orthorhombic Al₃PtTi₂ (Cmmm), (010) facet, slab thickness = 12.0 Å / r2SCAN / density of electronic states g(E) within roughly 0.2 eV on either side of the Fermi level 0.738 states/eV per atom
PdNiSn2 (P-3m1), (10-10) surface, 6.9 Å film / r2SCAN (remark: doubtful) / density of electronic states g(E) within roughly 0.2 eV on either side of the Fermi level 0.485 states/eV per atom
tetragonal Ge₂NbSc₂Ta (P-4m2), (001) facet, slab thickness = 7.4 Å / r2SCAN (remark: doubtful) / density of electronic states g(E) within roughly 0.2 eV on either side of the Fermi level 0.900 states/eV per atom
H-phase AlNTi₂, (10-10) facet, slab thickness = 5.1 Å / HSE06 / density of electronic states g(E) within roughly 0.2 eV on either side of the Fermi level 0.565 states/eV per atom